Compound & Symmetry & Case & Theory & Remark & Result \\
\hline
MnNiF₄ & Cmmm & - & PET-OMat-S (machine-learned potential) & not the ground state & B_0 94 GPa \\
WZrS₂Te₂ & P-6m2 & - & DFT-r2SCAN & - & calculated VBM–CBM gap 0.0 eV \\
La₂PbS₄ & I-42d & ε = +3% along [110], all other strain components zero & DFT-PBE & doubtful & direction-averaged hole mass m_h (harmonic mean) 0.767 m0 \\
Co3Ni2Cu3Al8 & Pmm2 & at 10 GPa & DFT-r2SCAN & - & net magnetization 0.1 Bohr magnetons per atom \\
SrHfCu₈Ge₂ & Cmmm & -0.8% biaxial strain parallel to (010) & DFT-PBEsol & doubtful & strain energy 1.366 meV atom⁻¹ \\
Fe2Pt3Co3 & P4mm & - & DFT-PBEsol & - & volume per atom 13 Å³ per atom \\
SnSeTe & P3m1 & - & rev-vdW-DF2 & - & formation energy from the elements -0.2 eV per atom \\
Pt₆PbSb & P4/mmm & uniaxially strained by -0.75% along [110] & PET-OMat-S (machine-learned potential) & - & strain energy 0.197 meV atom⁻¹; uniaxial stress (+ tensile, − compressive) -0.552 GPa \\
Ba2BiTaO6 & Pmm2 & - & rev-vdW-DF2 & doubtful & direction-averaged hole mass m_h (harmonic mean) 1.130 m0 \\
CaCdF₄ & P4/mmm & +1.6% biaxial strain parallel to (100) & DFT-PBE & - & conduction-band effective mass 0.52 m0 \\
In₄GaP₂Sb₃ & R3m & ε = +2.4% along [0001], all other strain components zero & PBE+D3(BJ) & - & strain energy 5.135 meV atom⁻¹; uniaxial stress (+ tensile, − compressive) 2.197 GPa \\
LaAgOSe & P3m1 & - & SevenNet-l3i5+D3(BJ) (machine-learned potential) & - & G_H 11.65 GPa; polycrystalline Young's modulus (Hill) 32.99 GPa; elastic stiffness c11 88.93 GPa; elastic stiffness c12 70.97 GPa; elastic stiffness c13 35.32 GPa; elastic stiffness c33 127.8 GPa \\
ordered HfS₀.₅Se₁.₅ & C2 & - & MACE-MPA-0 (machine-learned potential) & - & B_0 10 GPa \\
NaSnP & P6₃mc & - & BLYP & - & formation energy from the elements -0.4 eV per atom \\
Zn₂PbAs & Pm & - & MACE-MPA-0 (machine-learned potential) & doubtful & volume per atom 22 Å³ per atom \\
HfMoSe5 & I4mm & - & revPBE & - & D(E) averaged from about 0.2 eV below to about 0.2 eV above E_F 0.623 states/eV per atom \\